formula, space group, case, method, remark, result
copper monoxide (CuO), -, "2D slab, on the lattice of SnO", revPBE, -, D(E) averaged from about 0.2 eV below to about 0.2 eV above EF 1.242 states/eV per atom
tetragonal tin silicide (SnSi2), I-4m2, on the lattice of GeSi2, DFT-PBEsol, -, D(E) averaged from about 0.2 eV below to about 0.2 eV above EF 0.043 states/eV per atom; shear modulus (VRH average) 35.48 GPa; E_VRH 97.80 GPa; elastic stiffness coefficient c11 187.0 GPa; elastic stiffness coefficient c12 103.5 GPa; elastic stiffness coefficient c13 116.2 GPa
orthorhombic titanium tungsten niobium carbide (TiW2NbC4), Pmm2, at 15 GPa, LAK, -, D(E) averaged from about 0.2 eV below to about 0.2 eV above EF 0.507 states/eV per atom
trigonal indium gold antimonide (In2AuSb3), P-3m1, on the lattice of In2GaSb3, SCAN, -, D(E) averaged from about 0.2 eV below to about 0.2 eV above EF 0.519 states/eV per atom
rhombohedral PbSi3C4, R3m, on the lattice of GeSi3C4, GFN1-xTB (tight binding), doubtful: it relaxed to a cell whose proportions differ from the given one's by over 8%, D(E) averaged from about 0.2 eV below to about 0.2 eV above EF 0.456 states/eV per atom
hcp elemental ruthenium, P63/mmc, -2.4% biaxial strain in the (10-10) plane, rSCAN, -, D(E) averaged from about 0.2 eV below to about 0.2 eV above EF 0.762 states/eV per atom; mean Fermi velocity ⟨vF⟩ 7.120 10⁵ m/s
orthorhombic WTeO3Se3, Cmm2, at 4 GPa, DFT-PBE, -, D(E) averaged from about 0.2 eV below to about 0.2 eV above EF 0.470 states/eV per atom
Nb3Mo3PtAl, Pmm2, -2.25% biaxial strain in the (100) plane, DFT-r2SCAN, -, D(E) averaged from about 0.2 eV below to about 0.2 eV above EF 1.052 states/eV per atom